First-principles data

1. monoclinic ZrO2 in P21/c, substitutional aluminum on the zirconium site paired with the oxygen vacancy (AlZr–VO), charge +2, spin 1/2, on the O site with 3 Zr at a mean 2.09 Å, about C1 symmetry, nucleus: Zr with 7 O at 2.04 to 2.28 Å, 4.73 Å from the atom with the most spin: r²SCAN on HSE06 geometries e²qQ/h (⁹¹Zr) -26.7 MHz, integrated spin magnetization in the atom's Voronoi volume 0.003 electrons